Simulation summary

With PBE+D3(BJ), we obtain for a sheet of Zr3SnS8 in P-3m1 (3 layers) (remark: doubtful) a density of states within about 0.2 eV of the Fermi level of 0.078 states/eV per atom.

With DFT (LDA), we obtain for the (11-20) facet of CoAuAl3 in P3m1 (t_film = 4.1 Å) a density of states within about 0.2 eV of the Fermi level of 0.665 states/eV per atom.

Calculations on CoFe in Pm-3m with DFT (LDA) yield a density of states within about 0.2 eV of the Fermi level of 0.816 states/eV per atom, a spin polarisation near the Fermi level of -66.48 % and a largest spin moment on one atom of 2.641 μB. Measurements on it find an ordered moment of 3 μB (B2, for Fe, ordered alloy, approximate value, polarised neutron diffraction).

Calculations on a (001) film of TiC (about 13 Å thick) with DFT-PBEsol yield a density of states within about 0.2 eV of the Fermi level of 0.143 states/eV per atom.

With DFT-PBEsol, we obtain for Sn2GeSi in Fmm2 a density of states within about 0.2 eV of the Fermi level of 0.371 states/eV per atom and a mean Fermi velocity of 9.381 10⁵ m/s.

With DFT-PBE, we obtain for TiMoSi2 in P-6m2 a density of states within about 0.2 eV of the Fermi level of 0.514 states/eV per atom and a mean Fermi velocity of 4.093 10⁵ m/s.

With WC, we obtain for Zr2CN in R-3m a density of states within about 0.2 eV of the Fermi level of 0.254 states/eV per atom and a mean Fermi velocity of 8.098 10⁵ m/s.

With DFT-r2SCAN, we obtain for Ti2HfCN2 in P-3m1 a density of states within about 0.2 eV of the Fermi level of 0.314 states/eV per atom.

With DFT-r2SCAN, we obtain for the (11-20) surface of ThPb in R-3m (5.2 Å film) a density of states within about 0.2 eV of the Fermi level of 0.891 states/eV per atom.

Calculations on the (0001) facet of Tl3Pb in P6_3/mmc (t_film = 8.4 Å) with rev-vdW-DF2 (remark: doubtful) yield a density of states within about 0.2 eV of the Fermi level of 0.415 states/eV per atom.

With DFT-PBE, we obtain for a (001) film of MnSe (t ≈ 8 Å, outermost Mn atoms replaced with Ni) a density of states within about 0.2 eV of the Fermi level of 0.714 states/eV per atom, a spin polarisation near the Fermi level of 5.23 % and a largest spin moment on one atom of 4.098 μB.

Calculations on the (110) facet of SrHg in Pm-3m (t_film = 11.4 Å) with DFT-PBE yield a density of states within about 0.2 eV of the Fermi level of 0.859 states/eV per atom.

Calculations on MoRu in P-6m2 with DFT-PBE yield a density of states within about 0.2 eV of the Fermi level of 0.931 states/eV per atom and a mean Fermi velocity of 4.918 10⁵ m/s.

With PW91, we obtain for the (11-20) facet of Ni2Ge in P6_3/mmc (t_film = 4.0 Å) a density of states within about 0.2 eV of the Fermi level of 1.061 states/eV per atom.

Calculations on the (010) facet of FeCoB in Pbcm (t_film = 7.5 Å) with DFT-PBE yield a density of states within about 0.2 eV of the Fermi level of 0.945 states/eV per atom, a spin polarisation near the Fermi level of -50.01 % and a largest spin moment on one atom of 2.624 μB.

With DFT-PBE, we obtain for the (10-10) facet of HfZr2N3 in P-3m1 (t_film = 11.0 Å) a density of states within about 0.2 eV of the Fermi level of 0.361 states/eV per atom.